Simulation summary

MACE-MPA-0 (machine-learned potential) predicts that Pt4AgCuIn2 [P4/mmm] (-4.5% [110] uniaxial strain) has a strain energy per atom of 20.96 meV per atom and a uniaxial stress (tension positive) of -9.886 GPa.